DFT results

HSE06 hybrid DFT gives interstitial C near the interface of SiO2 on the polar faces of 4H-SiC (model 3) (0.6 Å into the amorphous SiO2 from interface 2, the C face, (000-1), of 4H-SiC against SiO2, bonded to 1 C + 1 O at charge +2, bonded to 1 C + 1 H + 1 O + 1 Si at charge -2) (remark: one site in one model; one charge is only metastable; includes a wider rearrangement of the stack; a charge may be bound only by the small cell; this method missed its lab check) a 0/-1 trap level above the valence band edge of 4H-SiC of 3.72 eV, an E$_{C}$ − E(0/-1) for 4H-SiC of -0.59 eV, a thermodynamic charge-state transition energy (0/-1) measured from the valence band top of amorphous SiO$_{2}$ of 6.34 eV and a CTL (0/-1) depth below the a-SiO$_{2}$ CBM of 1.13 eV.
TASK gives Si on C's site near the interface of Al2O3 on 4H-SiC(0001) (0.5 Å into the 4H-SiC from interface 2, the C face, (000-1), of 4H-SiC against Al2O3, at a site bonded to 1 O + 3 Si) (remark: one site in one model; not converged with the cell's size; the same calculation in HSE06 missed its lab check) a +1/0 trap level above the valence band edge of 4H-SiC of 0.34 eV.